Simulation summary

alpha-Al2O3 in R-3c, No. 167, Au_{Al} center, charge -1, spin 1/2, about C1 symmetry, nucleus: O with 3 Al at 1.80 to 1.94 Å and 1 Au at 2.05 Å, 2.05 Å from the atom with the most spin | HSE | isotropic part of the ¹⁷O hyperfine tensor: -48.0 MHz | electron–nuclear dipolar coupling constant T for ¹⁷O (A∥ = A_iso + 2T): -20.8 MHz | site spin magnetisation (Voronoi-cell integration): 0.114 electrons | integrated s spin density inside the atomic PAW sphere: 0.006 electrons | l = 1 component of the spin population in the atom's PAW sphere: 0.098 electrons
ZnO, Cu_{Zn}-Li_{Zn}, charge -1, spin 1/2, about Cs symmetry, nucleus: O with 1 Cu at 1.86 Å, 2 Zn at 1.94 Å and 1 Li at 2.03 Å, 1.86 Å from the atom with the most spin | r²SCAN on HSE06 geometries (remark: in a test radical the isotropic part was over 25% off the all-electron value) | isotropic part of the ¹⁷O hyperfine tensor: -39.3 MHz | electron–nuclear dipolar coupling constant T for ¹⁷O (A∥ = A_iso + 2T): -25.9 MHz